Computed values

a Ba4InI3(100) slab in Pm-3m was studied in r2SCAN+rVV10, where its surface energy σ equals 0.37 J m⁻².
a Sr16ZrGe15O48(110) slab in Fm-3m was studied in r2SCAN (remark: may be polar), where its surface energy σ equals 1.53 J m⁻².
Within r2SCAN, the (010) surface of Hf5ZrN5 in C2/m is found to have a surface energy σ of 1.68 J m⁻².
Within r2SCAN, a LaRu2Si2N(112) slab in I4/mmm is found to have a surface energy σ of 1.86 J m⁻².
Within r2SCAN, the (001) surface of W2Mo in Fmmm is found to have a surface energy σ of 3.29 J m⁻².
The (112) surface of WMn2B4 in Immm was studied in r2SCAN, where its surface energy σ equals 1.89 J m⁻².
Within r2SCAN, a (104) slab of tetragonal chalcocite (Cu2S) is found to have a surface energy σ of 0.48 J m⁻².
The (011) surface of AlTi2O5 in Cmcm was studied in r2SCAN, where its surface energy σ equals 0.97 J m⁻².
a CaFe2O4-type BaLa2O4(302) slab was studied in r2SCAN, where its surface energy σ equals 0.83 J m⁻².
The (013) surface of FeCoSi in Pnma was studied in r2SCAN, where its surface energy σ equals 1.84 J m⁻².
The (100) surface of Ru3Ir7 in C2/m was studied in r2SCAN, where its surface energy σ equals 3.19 J m⁻².
The (110) surface of AuS2Br in C2221 was studied in r2SCAN+rVV10, where its surface energy σ equals 0.30 J m⁻².